Computed values

We ran r²SCAN on an O atom (bonded to 1 In, 1 Ga and 1 Zn; 2.71 Å from the defect) at an O vacancy (charge +2; the missing O was bonded to 1 In, 1 Ga and 1 Zn; nearest metals Zn at 2.3 Å, In at 3.3 Å, Ga at 3.3 Å and In at 3.6 Å) in amorphous InGaZnO4 of low density (4.75 g/cm³) (remark: not checked against measurements; a learned potential made the glass; without the cell's charged background, about 0.2 eV higher per unit of positive charge; with the core hole its sign may differ) and found that its ΔE_B(O 1s, initial state) with respect to the pristine-film O average is 0.24 eV and its initial-state chemical shift of the O 1s XPS binding energy from the same atom's defect-free value is 0.47 eV.